| Compound | Space group | System | Method | Remark | Result |
|---|---|---|---|---|---|
| SiH2I2* → SiH2I* + I* on Cl-precovered, Si-terminated NiSi2(111) (7.8 Cl/nm²) | - | 1.15 nm² cell | optB88-vdW//rev-vdW-DF2 | the same calculation in rev-vdW-DF2 missed its lab check on clean surfaces' barriers; the barrier may be too high, as the path starts above the reactants' lowest state; the surface itself rearranges; the layer rearranges into a higher form than its reference, and a lower one may exist | transition-state energy relative to the adsorbed reactant 2.82 eV; ETS relative to the gas-phase reactant 2.36 eV; difference in gas-referenced transition-state energy between the covered and clean surfaces (covered − clean) 2.74 eV |
| Rh | Fm-3m | Si solute atom at the (111) surface, unreconstructed, with the B step (close-packed, with a triangular microfacet), on the vicinal (332) surface with terraces 12.3 Å wide, one Si per 8.0 Å of step, with Si as an adatom on the terrace, in an hcp hollow | PBEsol | converged only to about 0.04 eV | change in work function (Φ − Φ_clean) -0.02 eV |
| F on O's site in amorphous In-Zn oxide (In:Zn = 1:2) | - | at an O site originally bonded to Zn at 2.02 Å, Zn at 2.04 Å, In at 2.09 Å, In at 2.16 Å | DD-PBE0 | a learned potential made the glass; not checked against measurements; one site in one model | Fermi level, counted upwards from the conduction band minimum, at which the ion takes two electrons and parts into a neutral O vacancy and a distant ion (charge +1) 0.42 eV |
| amorphous indium zinc oxide with an atomic In:Zn ratio of 1:1 | - | In atom (bonded to 5 O; 3.12 Å from the defect) at an O vacancy with one H 4.1 Å away (charge -1; as H on metal; the missing O was bonded to 2 In and 2 Zn; the metals nearest to the vacant site are Zn at 1.6 Å, In at 1.8 Å, In at 2.5 Å, In at 3.1 Å and Zn at 3.3 Å) | LAK on r²SCAN geometries | such values missed their lab check, which had only other elements; a learned potential made the glass; metals trap two of the electrons, and in HSE06 such forms are almost never as stable as charge +1 | C_Q(¹¹⁵In) 244 MHz |
| substitutional Ru on the N site (Ru_N) in freestanding monolayer h-BN | - | - | r²SCAN+rVV10 | depends on the cell's size; a lower bound, as the guest's own compounds aren't counted; not checked against measurements | neutral defect formation energy under B-rich conditions, with μ_Ru referenced to hcp Ru 5.75 eV; neutral defect formation energy under N-rich conditions, with μ_Ru referenced to hcp Ru 8.44 eV |
| LaF3(0001) surface | - | ligand transfer F* + MoO2Cl2 → Cl* + MoO2FCl, which hands Cl to a top La atom (originally bonded to 9 F), 1.33 nm² cell | r²SCAN+rVV10 | this method missed its lab check on barriers; a higher saddle may lie on the way; a lower path may exist | Ea from the adsorbed state 0.20 eV; ΔETS (relative to the separated reactants) -1.19 eV |
| thermal ALD of Pt on Pt(111) from Pt(MeCp)(CH3)3, then NH3, then H2 | - | doses: 10 Pa for 2 s then 100 Pa for 10 s then 100 Pa for 10 s, with 5 s purges | a mean-field microkinetic model on r²SCAN+rVV10//rev-vdW-DF2 (worse than guessing on published processes) | this model missed its lab check; the model has no sink for the precursor's carbon, so any that stays limits growth; no growth of Pt; that may be false, as this functional puts deposition too far uphill | net growth per cycle (GPC) of Pt at 100 °C 0.064 atoms/nm²; net growth per cycle (GPC) of Pt at 200 °C 0.00 atoms/nm² |
| C | Fd-3m | B on C's site next to Si on C's site, charge 0, spin 1/2, about C3v symmetry, nucleus: Si with 3 C at 1.73 Å and 1 B at 1.83 Å, part of the defect, 1.83 Å from the atom with the most spin | PBEsol on HSE06 geometries | - | Voronoi atomic spin population ρ 0.159 electrons |
| SiFI* → SiF* + I* on Co/Si-terminated CoSi2(110) | - | - | rev-vdW-DF2 | this method missed its lab check | transition-state energy relative to the adsorbed reactant 0.24 eV |
| the reaction HfH(cyclo[CCHCHCHCH])Cp(NH)* → Hf(cyclo[CCHCHCHCH])Cp(NH)* + H* on Hf/N-terminated HfN(100) | - | - | harmonic transition-state theory on RPBE//rev-vdW-DF2 | - | decadic logarithm of the forward rate coefficient in s⁻¹ at 200 °C 5.4; decadic logarithm of the forward rate coefficient in s⁻¹ at 300 °C 6.8; decadic logarithm of the forward rate coefficient in s⁻¹ at 400 °C 7.7; log10 of the reverse rate constant in s⁻¹ at 300 °C, per site at unit coverages 10.9 |
| clean Ge(100)-p(2×2) buckled-dimer surface after addition of 6.3 HF per nm² | - | recoil ejection of HF from the surface, kick along the outward normal to the group HF as a whole, which has no covalent bonds to the surface and whose F is outermost, 1.28 nm² cell at 0 K, one trajectory after a recoil of 1.415 eV | r²SCAN molecular dynamics | may be off, as the trajectory didn't conserve energy well | rise in potential energy 136.3 fs into the simulation 0.68 eV; rise in potential energy 163.3 fs into the simulation 0.84 eV; rise in potential energy 191.8 fs into the simulation 0.80 eV |
| O vacancy near the interface of SiO2 on Si3N4 (model 2) | - | 4.2 Å into the amorphous SiO2 from interface 1, at a site bonded to 2 Si | HSE06 | one site in one model; a metastable level; this method missed its lab check | Et − Ev (+2/+1), a-Si3N4 1.22 eV; energy from the +2/+1 transition level up to the amorphous Si3N4 CBM 3.22 eV; Et − Ev (+2/+1), a-SiO2 3.92 eV; energy from the +2/+1 transition level up to the amorphous SiO2 CBM 3.55 eV |
| initially clean Mo(110) with 4.8 Cl atoms added per nm² | - | recoil ejection of Mo from the surface, kick along the outward normal to the Mo atom, which has 10 Mo-Mo and 2 Mo-Cl bonds to the surface and lies 1.82 Å below the highest atom, 0.84 nm² cell at 0 K, one trajectory after a recoil of 9.989 eV | r²SCAN molecular dynamics | - | restoring force on the molybdenum atom at t = 13.31 fs 5.39 eV/Å; restoring force on the molybdenum atom at t = 25.01 fs 5.42 eV/Å; restoring force on the molybdenum atom at t = 42.11 fs 2.31 eV/Å; restoring force on the molybdenum atom at t = 62.17 fs 1.85 eV/Å; restoring force on the molybdenum atom at t = 85.78 fs 1.64 eV/Å; restoring force on the molybdenum atom at t = 112.5 fs 1.27 eV/Å |
| parallel bilayer of WSi2N4 on MoSi2N4 sliding from AbBcBbA BcCaCcB to AbBcBbA CaAbAaC stacking | - | sites lettered from the bottom, anions in capitals, strained to a common lattice | optB86b-vdW | not checked against measurements | peak interlayer shear stress (out of AbBcBbA CaAbAaC stacking) 478 MPa |
| tetragonal SrTiO3 | I4/mcm | defect pair of a substitutional fluorine impurity at the oxygen site and a substitutional aluminum impurity at the titanium site (F_O–Al_Ti), charge +1, spin 1/2, on the O site with 4 Sr and 2 Ti at a mean 2.49 Å, about C1 symmetry, nucleus: O with 2 Ti at 1.94 to 1.99 Å and 3 Sr at 2.62 to 2.83 Å, 2.83 Å from the atom with the most spin | DD-PBE0 on HSE06 geometries | some of the distortion may be the host's own | a_iso(¹⁷O) -5.54 MHz; anisotropic part b of the ¹⁷O hyperfine interaction (A∥ = a_iso + 2b) -6.06 MHz; e²qQ/h for ¹⁷O -1.26 MHz; Voronoi atomic spin population ρ 0.036 electrons |
| bare zinc-blende ZnS(110) | - | N atom (bonded to 2 H and C, and to Zn of the surface; donating an H bond to S) of intact adsorbed aniline, coverage 0.82 per nm² | HSE06 ΔSCF on r²SCAN+rVV10 geometries | not checked against measurements | N 1s photoemission binding-energy shift ΔEb from the N site bonded to 2 H and C in an isolated aniline molecule 0.39 eV |
| α-Al2O3 | R-3c | C on O's site, net spin 1 μB at charge -1 and 0 μB at charge -2, in a metastable form at charge -2 | HSE06 | such values missed their lab check | reorganisation energy λ for q = -1, starting at the q = -2 equilibrium geometry 1.32 eV; SHR in charge state -1, from the geometry of charge state -2 17; effective vibrational quantum ħΩ at charge -1 along the generalized coordinate Q between charge states -1 and -2 69 meV; reorganisation energy λ for q = -2, starting at the q = -1 equilibrium geometry 1.31 eV; SHR in charge state -2, from the geometry of charge state -1 17; effective vibrational quantum ħΩ at charge -2 along the generalized coordinate Q between charge states -1 and -2 69 meV |
| gaseous IrOCl4 | - | name: tetrachlorooxoiridium | G0W0@ωB97X-D3(BJ)//ωB97X-D3(BJ) | not checked against measurements | binding energy of occupied level 13 counted down from the HOMO, degenerate levels counted once 15.9 eV; binding energy of occupied level 14 counted down from the HOMO, degenerate levels counted once 16.2 eV; binding energy of occupied level 15 counted down from the HOMO, degenerate levels counted once 17.0 eV; binding energy of occupied level 16 counted down from the HOMO, degenerate levels counted once 17.1 eV; binding energy of occupied level 17 counted down from the HOMO, degenerate levels counted once 17.3 eV; binding energy of occupied level 18 counted down from the HOMO, degenerate levels counted once 17.5 eV |
| TaC | Fm-3m | unsupported (100) film with a thickness of 1.34 nm, made, 6 atomic layers, 300 K, current along [001] | r²SCAN | not checked against measurements | ballistic conductance per unit width for a Fermi level shift of -0.2 eV 14.5 G₀/nm; ballistic conductance per unit width for a Fermi level shift of -0.1 eV 14.8 G₀/nm; ballistic conductance per unit width for a Fermi level shift of +0.1 eV 15.2 G₀/nm; ballistic conductance per unit width for a Fermi level shift of +0.2 eV 16.5 G₀/nm |
| reaction Ti(CH3NCH2)(N(CH3)2)Cl2* → Ti(N(CH3)2)Cl2* + CH3NCH2* on Si-terminated C49-TiSi2(021) (axes a < c < b) | - | - | harmonic transition-state theory on optB88-vdW//rev-vdW-DF2 | the same calculation in rev-vdW-DF2 missed its lab check on barriers | decadic logarithm of the forward rate coefficient in s⁻¹ at 200 °C 6.2; decadic logarithm of the forward rate coefficient in s⁻¹ at 300 °C 7.4; decadic logarithm of the forward rate coefficient in s⁻¹ at 400 °C 8.3; log10 of the reverse rate constant in s⁻¹ at 300 °C, per site at unit coverages 8.0 |
| zinc-blende GaP | - | native phosphorus interstitial (P_i), net spin 0 μB at charge +1 and 1 μB at charge 0, in a metastable form at charge 0 | HSE06 | the carrier changes its orbital on the way; such barriers missed their lab check, and real ones can be far lower | non-radiative hole-capture barrier by Marcus theory, starting from charge state 0 0.80 eV |
| bare W(110) | - | C atom (in C5H13O2Si; bonded to 2 H, C and Si) of reacted Si(nPr)(OMe)3 (split into C5H13O2Si (on W) and CH3O (on W)), coverage 0.67 per nm² | RPBE ΔSCF on r²SCAN+rVV10 geometries | its lab check passed, but had no case like this; other products may be lower | C 1s binding energy (referenced to the Fermi level, calibrated to one measured line) 284.30 eV |
| Pt(CH3)2(CO) + HI → PtH(CH3)2I(CO) (gas phase, oxidative addition) | - | - | PBE0-D3(BJ) on a saddle from the learned potential OrbMol-v2 | not checked against measurements; DFT didn't confirm this saddle | TS electronic energy relative to the isolated reactants (singlet surface, step 2 of 2) -71.7 kJ/mol |
| the reaction O3* → O2* + O* on Ru(0001) precovered with 1.9 (MeCp) per nm² | - | 1.59 nm² cell | harmonic transition-state theory on rev-vdW-DF2 | this method missed its lab check on clean surfaces' barriers; an adsorbed state may be short-lived; no saddle, as the path falls straight to the products; may be too fast, as any rise to the separated fragments isn't counted; a reactant or product has no intact minimum | log10 of the reverse rate constant in s⁻¹ at 300 °C, per site at unit coverages -11.4 |